the reaction Nb(N(CH3)2)5* → Nb(N(CH3)2)4* + N(CH3)2* on Si-terminated NbSi2(10-12) / RPBE//rev-vdW-DF2 (remark: an earlier saddle may be higher; the reactant is unbound in this method, so this means little) / activation barrier from the adsorbed reactant 0.85 eV
the reaction O3* → O2* + O* on Pt(111) / RPBE//rev-vdW-DF2 (remark: not checked against measurements) / reaction energy (each species adsorbed separately) -1.30 eV
the reaction Ta(CH3)3Cl* → Ta(CH3)2Cl* + CH3* on N-terminated ε-TaN(10-11) / RPBE//rev-vdW-DF2 / activation barrier from the adsorbed reactant 0.69 eV
Ni(dmap)2 adsorbed on Ni-terminated δ-Ni2Si(100) (axes b < a < c), dmap: 1-dimethylamino-2-propoxide / detailed balance with unit sticking on optB88-vdW//rev-vdW-DF2 (remark: the same calculation in rev-vdW-DF2 missed its lab check on binding energies) / log10 of the desorption rate constant in s⁻¹ (200 °C) -10.5 / log10 of the desorption rate constant in s⁻¹ (300 °C) -5.5 / log10 of the desorption rate constant in s⁻¹ (400 °C) -1.9
removal of OH from gaseous Ir(OH)3 to leave Ir(OH)2 / B2GP-PLYP-D3(BJ)//ωB97X-D3(BJ) (remark: not checked against measurements; a ground state's spin is unsure) / bond dissociation energy at 0 K 3.37 eV
thermal ALD of Mo on Mo(110) from Mo(acac)3, then O2, doses: 10 Pa for 2 s then 100 Pa for 10 s, with 5 s purges, acac: acetylacetonate / a mean-field microkinetic model on r2SCAN+rVV10//rev-vdW-DF2 (worse than guessing on published processes) (remark: this model missed its lab check; the precursor already loosens a ligand as it lands; the model has no sink for the precursor's carbon, so any that stays limits growth; saturation is unsure, as dense layers rebuild the surface; no growth of Mo, with solid MoO2 favoured; that may be false, as this functional puts deposition too far uphill) / net Mo growth per cycle (100 °C) 0.00 atoms/nm² / net Mo growth per cycle (200 °C) 0.00 atoms/nm² / net Mo growth per cycle (300 °C) 0.00 atoms/nm² / net Mo growth per cycle (400 °C) 0.00 atoms/nm²
non-crystalline HfO2 with an areal fluorine density of 6.7 atoms nm⁻², reaction aniline → NHPh* + H* (by N-H scission), simulation cell cross-section 1.19 nm² / ωB97M-V//r2SCAN+rVV10 (remark: r2SCAN+rVV10 missed its lab check on barriers; one patch of a glass that a learned potential made; the slab has a lower form) / transition-state energy (relative to the separated reactants) -0.20 eV
gas-phase dissociative ionization e⁻ + AlMeI → AlMe + I⁺ + 2 e⁻ / PBE0-D3(BJ)//ωB97X-D3(BJ) (remark: not checked against measurements) / thermochemical threshold energy at 0 K 12.72 eV
amorphous SiO2 surface with an OH density of 4.1 nm⁻², reaction Ru(dmbd)(CO)3 → Ru(dmbd)(CO)2* + CO (Ru(dmbd)(CO)3 = tricarbonyl(2,3-dimethylbutadiene)ruthenium) at a full inhibitor layer of (dimethylamino)trimethylsilane (bound by SiMe3(NMe2) + H* → SiC3H9* + C2H7N; 2.8 per nm²), less one molecule per cell,, lateral cell area 1.45 nm², under 10 Pa of gas / transition-state theory on ωB97M-V//r2SCAN+rVV10 (remark: not checked against measurements; from a constrained structure, not a true saddle; one patch of a glass that a learned potential made; the constraint may raise the top; the slab has a lower form; the true top may be higher; with estimated vibrations) / log10 of the rate constant of the reaction from the adsorbed state in s⁻¹ (250 °C) -14.8
w-GaN:La with La at 33.3% of cation sites, unstressed, disorder represented by a single Ga32La16N48 quasirandom cell / r2SCAN+rVV10 (remark: not checked against measurements) / longitudinal sound speed along c at open circuit 5.88 km/s
adlayer of Me-amd on Sc/Si-terminated ScSi(010) (axes c < a < b), 1.6 nm² cell, Me-amd: N,N'-dimethylacetamidinate / rev-vdW-DF2 / work function (2.5 per nm²) 2.17 eV / mean Bader charge per adsorbate (2.5 per nm²) -0.76 e / work function (3.1 per nm²) 2.09 eV / mean Bader charge per adsorbate (3.1 per nm²) -0.76 e / work function (3.8 per nm²) 2.13 eV / mean Bader charge per adsorbate (3.8 per nm²) -0.75 e
gas-phase ion-pair formation e⁻ + Mo(MeCp)(CO)(NO) → Mo(MeCp)(CO)⁺ + NO⁻ + e⁻ / PBE0-D3(BJ)//ωB97X-D3(BJ) (remark: not checked against measurements) / thermochemical threshold energy at 0 K 9.39 eV
the reaction Al(C2H5)3* → Al(C2H5)2* + C2H5* on Al-terminated θ-CuAl2(001) precovered with 4.1 C2H5 per nm², 1.46 nm² cell / rev-vdW-DF2 (remark: the layer rearranges into a higher form than its reference, and a lower one may exist; getting through the layer probably has a higher barrier) / Al-C distance in the transition state (breaking bond) 2.89 Å / magnitude of the transition state's imaginary frequency (rigid slab) 18 cm-1 / net Bader charge on the adsorbate in the transition state -0.28 e / zero-point correction to the forward barrier 0.02 eV
gas-phase reaction BCl3 + H2O → BCl2(OH) + HCl / transition-state theory on CCSD(T)//PBE0-D3(BJ) (remark: not checked against measurements; the barrier from the reactants' complex may be much higher) / log10 of the rate per molecule in s⁻¹ under 100 Pa of the co-reactant (200 °C) -2.3 / log10 of the rate per molecule in s⁻¹ under 100 Pa of the co-reactant (300 °C) -1.3 / log10 of the rate per molecule in s⁻¹ under 100 Pa of the co-reactant (400 °C) -0.6
clean alpha-Al2O3 (0001), ordered monolayer of the phosphonic acid C11H25O3P (R-PO(OH)2 → RPO3H* + H*, R = undecyl, H* on a surface anion), coverage 2.56 molecules nm⁻², 1 per surface cell / BEEF-vdW on rev-vdW-DF2 geometries (remark: this kind of calculation missed its lab check; such changes were mostly too negative; protons moved, so the layer isn't quite the equation's product; includes a rearrangement of the surface) / change in work function on coating (the step in the vacuum level, with no band bending) -0.28 eV
indium gallium zinc oxide (P2/m), O-site vacancy, ordered cation arrangement, at the O site with 3 In and 1 Zn nearest neighbours, mean distance 2.12 Å, net magnetization 0 μB in charge state +2 and 1 μB in charge state +1, metastable structure in charge state +2 / DD-r2SCAN + one-dimensional multiphonon theory with HSE06 coupling (remark: one charge is never the lowest (negative U); from an extrapolated curve; near or past the s-wave limit, so it only shows fast capture; such values missed their lab check badly, and real capture can be far faster) / direct multiphonon capture cross-section at 300 K (electron capture at charge +2) 6e-12 cm²
β-trisilicon tetranitride, C–vacancy complex (C_N–V_N), lowest-energy configuration for each charge state / HSE06 hybrid DFT (remark: not checked against measurements) / relaxation volume (charge +2, Fermi level at the valence band top) 9.0 Å³ / relaxation volume (charge +2, Fermi level at the conduction band bottom) 13.4 Å³ / slope of the formation energy with tensile biaxial strain in the (001) plane (charge +2, Fermi level at the valence band top) -344 meV/% / slope of the formation energy with tensile strain under uniaxial stress along [100] (charge +2, Fermi level at the valence band top, minimum over orientations) -157 meV/% / slope of the formation energy with tensile strain under uniaxial stress along [100] (charge +2, Fermi level at the valence band top, maximum over orientations) -65 meV/%
wurtzite AlN with Ca on 16.7% of the cation sites and Si on 16.7% of the cation sites, (0001) film at +2% biaxial strain, one quasi-random Al32Ca8Si8N48 cell / DFT-LDA (remark: not checked against measurements) / static permittivity perpendicular to c (at fixed strain) 10.00 / static permittivity along c (at fixed strain) 11.16
zirconium(IV) oxide (Pca2_1), K at an interstitial site / HSE06 hybrid DFT (remark: this charge state isn't settled) / distance from the K atom to its nearest neighbour, O (charge -3) 2.35 Å
H interstitial in amorphous In-Ga-Zn-O (In:Ga:Zn = 2:3:1) / HSE06 (relaxed in HSE06) (remark: a learned potential made the glass; not checked against measurements; the RPA puts such levels lower in energy) / standard deviation over samples of the transition level (+1/-1, between each charge's most stable site, counting only the hydride at -1) 0.09 eV
carborundum (F-43m), (111) coherent twin boundary, twinned by rotation, not reflection, both in-plane axes shortened by 2%, boundary recurring every 36 Å / r2SCAN meta-GGA (remark: not checked against measurements; a shift away from the gap comes only from the repetition; not converged with the faults' spacing) / theoretical band gap narrowing -0.057 eV / valence band edge relative to the perfect crystal's 0.015 eV / conduction band edge relative to the perfect crystal's 0.072 eV
gas-phase dissociative ionization e⁻ + H2 → H⁺ + H + 2 e⁻, parent molecule: hydrogen / PBE0-D3(BJ)//ωB97X-D3(BJ) / thermochemical threshold energy at 0 K 17.88 eV
iridium (Fm-3m), P–vacancy complex, equilibrated vacancies, P_PH3 = P_H2 = 1 bar, provided no compound phase forms / r2SCAN meta-GGA (remark: not checked against measurements) / log10 of the solubility in P atoms per host atom (100 °C) -13.8 / log10 of the solubility in P atoms per host atom (400 °C) -6.5 / log10 of the solubility in P atoms per host atom (800 °C) -3.0
c-elemental silicon, W at an interstitial site, spin magnetic moments of 1 and 0 μB in charge states +1 and 0, respectively / HISS (remark: such values missed their lab check) / emission width at 0 K (electron capture at charge +1) 0.11 eV / emission width at 0 K (hole capture at charge 0) 0.12 eV
amorphous HfO2 film on amorphous SiO2, Si atom (bonded to 3 O at 1.65 to 1.68 Å; 1.6 Å from the defect's centre; 3.3 Å into the amorphous SiO2 from the interface) at an O vacancy (charge -1; spin moment 1 μB; 3.1 Å into the amorphous SiO2 from the interface) in a stack / HSE06 hybrid DFT (remark: one small model of the interface) / intrinsic-atomic-orbital (IAO) charge of Si (ground state) 1.24 e
gaseous InCl(OH)2⁺, doublet, cation of: chlorodihydroxoindium / ωB97X-D3(BJ) / zero-point energy 0.689 eV / lowest harmonic wavenumber 82 cm-1 / highest harmonic wavenumber 3847 cm-1
clean W(110) surface, reaction Ru(tmm)(CO)3 → Ru(tmm)(CO)2* + CO* (Ru(tmm)(CO)3 = tricarbonyl(trimethylenemethane)ruthenium) at a full inhibitor layer of butanethiol (bound by BuSH → C4H9* + S* + ½ H2; 2.7 per nm²), less one molecule per cell,, lateral cell area 1.48 nm², under 10 Pa of gas / transition-state theory on r2SCAN+rVV10 (remark: not checked against measurements; an unconfirmed saddle; the inhibitors move aside, over an unknown barrier; the product can fall back, so it assumes a further step that takes 1 s; with estimated vibrations) / log10 of the net rate per site in s⁻¹, ignoring competing reactions (150 °C) -4.6 / log10 of the net rate per site in s⁻¹, ignoring competing reactions (250 °C) -3.8 / log10 of the net rate per site in s⁻¹, ignoring competing reactions (350 °C) -3.3
one extra Al atom in a BPSG network with three B and two P to every 14 Si, charge state +1, averaged over cells / r2SCAN+rVV10 on r2SCAN geometries (remark: not checked against measurements; the glass is a bond-switching model) / barrier to migrate 10 Å from its lowest site 4.82 eV
short-circuited Mo(110)/Hf0.5Zr0.5O2(001)/Mo(110) capacitor with a polar Pca2_1 film, monodomain layer 8 cation planes thick, ordered cation sublattice, abrupt junctions, bcc Mo strained to be commensurate with the layer, P measured from cubic fluorite, O-rich upper interface (1/2 extra per outermost cation), polarized away from it / PBEsol with a finer k-mesh on r2SCAN+rVV10 geometries (remark: not checked against measurements; includes any change in the interface's reconstruction) / energy change from the stoichiometric interface (relative to O2 at 0 K, uncorrected) -4.00 eV per O added
the reaction CO* → C* + O* on Rh(211) / rev-vdW-DF2 / C-O distance in the transition state (breaking bond) 2.04 Å / magnitude of the transition state's imaginary frequency (rigid slab) 311 cm-1 / net Bader charge on the adsorbate in the transition state -0.94 e / zero-point correction to the forward barrier -0.05 eV
single adsorbed Ru atom at a B step on Ru(0001) with a triangular microfacet and an ordered Ag in every third edge site / transition-state theory on PBEsol (remark: the same calculation in r2SCAN+rVV10 missed its lab check on barriers; the adatom is metastable, as it's lower once it enters or rearranges the surface; functionals disagree on its spin; the added element's arrangement is assumed) / rate per path of descending the step by a hop (25 °C) 7.4e-06 s⁻¹ / rate per path of descending the step by a hop (100 °C) 0.026 s⁻¹ / rate per path of descending the step by a hop (250 °C) 280 s⁻¹ / rate per path of descending the step by a hop (400 °C) 49000 s⁻¹
amorphous ternary oxide containing indium and gallium in a mole ratio of 1 to 5, O atom (bonded to 1 In and 2 Ga; 3.17 Å from the defect) at interstitial H (charge -1; as a hydroxyl; nearest metals Ga at 2.6 Å, Ga at 2.6 Å, In at 2.8 Å, Ga at 3.1 Å and Ga at 3.1 Å) / r2SCAN meta-GGA (remark: not checked against measurements; a learned potential made the glass; metals trap two of the electrons, and in HSE06 such forms are almost never as stable as charge +1; without the cell's charged background, about 0.2 eV higher per unit of positive charge; with the core hole its sign may differ) / initial-state O 1s binding-energy shift (relative to its element's mean in the defect-free film) 0.08 eV / initial-state O 1s binding-energy shift (relative to the same atom without the defect) -0.49 eV